Calculated properties

With r²SCAN+rVV10, we obtain for a surface Mo atom (bonded to O and 10 Mo, and to 2 C of the adsorbate; 1.0 Å below the adsorbate-free surface's top heavy atom) beside intact adsorbed (benzene)(1,3-cyclohexadiene)ruthenium on Mo(110) surface with a 1/2 ML (2×1) oxygen overlayer in threefold sites (adsorbed at an areal density of 0.89/nm²) (remark: partly dissociated, with a bond stretched by over 18%; at best metastable, as a reacted form is lower) a bond distance R(Mo–O) of 2.14 Å, a length of the shortest molybdenum–molybdenum bond of 2.56 Å, a largest bond length d(Mo–Mo) of 3.29 Å, a length of the shortest molybdenum–carbon bond to the adsorbate of 2.31 Å and a longest surface–adsorbate Mo–C bond of 2.44 Å.